DFT results

According to r²SCAN, GaAlAs₂ (P-4m2) at a substitutional Zn doping level of 1.4×10²¹/cm³ (12.5% of Al positions) (ordered alloy, neutral dopants in a periodic supercell, undoped r2SCAN lattice parameters, -42m site symmetry) (remark: not checked against measurements) has an interatomic distance from Zn averaged over its first nearest neighbors (1NN) of 2.442 angstrom, a Zn off-center displacement of 0.00 angstrom and a mean radius R1 of the replaced atom's first coordination shell in the dopant-free host of 2.454 angstrom.